{"formula": "(110)-oriented ZnF2 surface", "case": "top Zn atom (originally bonded to 5 F) carrying 2 acac (the surface has 2 F fewer), 1.65 nm² supercell", "xc": "r2SCAN+rVV10", "remark": "a state may be metastable; crowded by its periodic images", "Bader charge q of the zinc atom [e]": 1.49, "total Bader charge on the ligands [e]": -1.30, "Δz(Zn), outward positive [Å]": 0.29, "shortest Zn–surface bond length [Å]": 2.01, "number of surface bonds retained by the Zn atom": 4}
{"formula": "fluorinated w-ZnO(10-10) (11.9 F/nm²)", "case": "top Zn atom (originally bonded to 4 F and 1 O) carrying 1 py (py = pyridine), 1.34 nm² supercell", "xc": "r2SCAN+rVV10", "remark": "a state may be metastable; the surface is metastable, as it has a lower form", "Bader charge q of the zinc atom [e]": 1.41, "total Bader charge on the ligands [e]": 0.16, "Δz(Zn), outward positive [Å]": -0.04, "shortest Zn–surface bond length [Å]": 1.95, "number of surface bonds retained by the Zn atom": 4}